DFT-PBE gives TlGaSeTe (Fmmm) (+1% uniaxial strain along [100]) an electron band mass of 0.46 mₑ.

GLLB-SC predicts that a sheet of PbSnS2 (-0.75% biaxial strain in its plane) has an electron band mass of 0.21 mₑ.

PBE+D3(BJ) gives WMoSe2Te2 (P-6m2) an electron band mass of 0.70 mₑ.

DFT-PBEsol predicts that CaSrSn2O6 (P4/mmm) (at 12 GPa) has an electron band mass of 0.25 mₑ.

MS2 gives cubic hafnium(IV) oxide (Fm-3m) (at 3 GPa) an electron band mass of 0.83 mₑ.

DFT-PBEsol predicts that Y6GaAlN8 (P3m1) (on the lattice of In6GaAlN8) has an electron band mass of 0.42 mₑ.

DFT-r2SCAN gives ScB4N5 (R3m) an electron band mass of 2.75 mₑ.

vdW-DF-cx predicts that Zr3Si3N8 (R-3m) has an electron band mass of 0.50 mₑ.